Within GGA-PBEsol, Br6 Pb1 Th1 (space group P-31c) is found to have an atomic volume of 36.0 Å³ per atom. Within DD-RSH-CAM, neutral V_Al (site 6 of 6) in Al6 As3 P2 Sb1 (space group Pmm2) (24-atom cell) (remark: doubtful: the moment doesn't fit the electron count, so bands are partly filled on this k-mesh) is found to have a theoretical energy of the lowest unoccupied state relative to the highest occupied state of 0.000 eV, a net spin magnetization integrated over the cell of 0.750 Bohr magnetons and a highest spin moment of any atom of 0.095 Bohr magnetons. Within r²SCAN, Mo substituting for Nb in NbPdCu4 (space group F-43m) (1 in 4) is found to have a unit-cell parameter a of 6.749 Å, a ⟨d⟩ from the doped site to its 16 NNs of 2.822 Å and a relative change in mean atomic volume of -0.629 %. The (010) facet of Al1 Co3 Mn2 (space group Cmmm) (11.9 Å film) was studied in r²SCAN, where its mean nearest-neighbor separation equals 2.440 Å, its film thickness measured between the outermost atomic centers equals 10.16 Å and its closest atom–atom distance equals 2.419 Å. Pt2Sn3 (space group P63/mmc) was studied in LDA, where its N(E) within ~0.4 eV of EF equals 0.324 states/eV per atom. Within SG4, Ta_Nb in Cu2 Nb1 Zr3 (space group P4/mmm) (1 in 4) is found to have a N(E) within ~0.4 eV of EF of 1.137 states/eV per atom. Neutral Al_Co in Al5 Co1 Cu3 Ni1 (space group P4mm) (40-atom cell) was studied in PBEsol+DMFT, where its largest local d moment surviving at long times in the paramagnet equals 0.217 Bohr magnetons and its largest instantaneous d-shell magnetic moment equals 1.317 Bohr magnetons. Au1 Hf4 Ir1 Si4 (space group P4/m) was studied in rMS-RPBEl, where its atomic volume equals 16.4 Å³ per atom. Within OFR2, the (100) facet of Ag1 Al3 (space group Pmmn) (7.3 Å film) (remark: doubtful) is found to have a N(E) within ~0.2 eV of EF of 0.256 states/eV per atom. Within r²SCAN+SOC, neutral V_Au in Au2 Cu1 Sc3 Zn3 (space group P31m) (27-atom cell, from the pure elements) (remark: doubtful: it includes the strain energy of another functional's geometry) is found to have a defect formation enthalpy ΔHf of 2.23 eV. The (001) surface of RbCdGeAs2 (space group P-1) (12.2 Å film) was studied in HISS, where its theoretical band gap equals 1.87 eV. Within TM, a neutral B interstitial in Sr2Zn4GaSn3 (space group P-4m2) (30-atom cell) is found to have a N(E) within ~0.4 eV of EF of 0.269 states/eV per atom. Within GGA-PBEsol, RuRhFe2P4 (space group Pm) is found to have a vL (polycrystal) of 7.121 km s⁻¹, a polycrystalline transverse sound velocity of 3.900 km s⁻¹ and an elastic-constant Debye temperature TD of 563.0 K. Within LDA, CoCu2 (space group P2/m) is found to have a N(E) within ~0.2 eV of EF of 0.847 states/eV per atom, a spin polarisation near the Fermi level of -63.10 % and a highest spin moment of any atom of 1.517 Bohr magnetons. Within HSE, a neutral Pd-on-Rh antisite in LaRhPdGa2 (space group P4/nmm) (30-atom cell, from the pure elements) (remark: doubtful: it includes the strain energy of another functional's geometry) is found to have a defect formation enthalpy ΔHf of 0.32 eV. Within r²SCAN, the (110) facet of Ag1 Mg3 Sr4 (space group P4/mmm) (14.3 Å film) is found to have a work function of 2.81 eV. Within r²SCAN, Ag1 Cu1 La1 Y1 (space group P4mm) is found to have an E_form of -0.24 eV per atom. Within GGA-PBEsol, a film, in (10-11) orientation, of B1 Pt2 (about 10 Å thick, with Au for the outermost Pt) is found to have a mean nearest-neighbor separation of 2.109 Å, a thickness excluding van der Waals radii of 9.143 Å and a substituent–host NN distance in the slab of 2.167 Å. B1 La1 Mn2 Si2 (space group P4/mmm) was studied in HSE, where its N(E) within ~0.4 eV of EF equals 0.205 states/eV per atom, its spin polarisation near the Fermi level equals -2.50 % and its highest spin moment of any atom equals 3.002 Bohr magnetons. Within optB88-vdW, Mo substituting for Co in Co2AlSi2 (space group P-3m1) (8.33% Mo) is found to have a N(E) within ~0.4 eV of EF of 0.402 states/eV per atom. Pb_Sn in ordered Si0.5Ge0.375Sn0.125 (space group C2) (1 in 6) was studied in r²SCAN, where its unit-cell parameter a equals 8.052 Å, its lattice parameter b equals 11.38 Å, its unit cell dimension c equals 3.991 Å, its ⟨d⟩ from the doped site to its 4 NNs equals 2.594 Å and its relative change in mean atomic volume equals 0.373 %. Within GGA-PBEsol, F6 Ga1 Ni1 Tl1 (space group P312) is found to have an atomic volume of 15.8 Å³ per atom. Within GGA-PBEsol, Cd_Ga in ordered In0.5Ga0.5S (space group I4/mcm) (1 in 8) is found to have a ΔE_sub of 0.96 eV. Within r²SCAN+SOC, Zr_Nb (15-fold site) in Al1 Nb5 Sn2 (space group C2/c) (1 in 20) (remark: doubtful: the cells may differ in a second way, such as a distortion that only some of them made, so their differences needn't come from the stated change) is found to have a N(E) within ~0.4 eV of EF of 0.583 states/eV per atom.